According to HSE06 hybrid DFT, Li4Si2Se3S3 in P1 (remark: doubtful: it includes the strain energy of another functional's geometry) has a Li₂SiS₃–Li₂SiSe₃ mixing energy (Cmc21 endmembers as reference) of 7.126 meV atom⁻¹.